Computed values

Crystal, Case, Theory, Remark, Infrared band strength per cell for out-of-plane polarisation [km/mol]
Si(100)-(2×1):H with one H bonded to each Si of every dimer, "band of the skeletal bend at N bonded to two C and Hf (mixed with the skeletal bend at Hf bonded to three N and Si; Hf-N stretch of N bonded to two C and Hf; the lower in wavenumber of 2 such; one mode per cell) at the reacting site after the step Si-H* + Hf(NEtMe)4 → Si-Hf(NEtMe)3* + HNEtMe, slab model with a cell area of 1.2 nm²", rev-vdW-DF2, not checked against measurements; the product may have lower forms, 1.5
alpha-cristobalite SiO2 (101) surface carrying 4.9 × 10¹⁴ single silanols/cm², "band of the C-H stretch of CH bonded to two C and Ru (5 modes per cell) at the reacting site after the step O-H* + RuCp2 → O-Ru(C5H5)* + CpH, slab model with a cell area of 1.6 nm²", r²SCAN+rVV10, not checked against measurements; the product may have lower forms, 2.8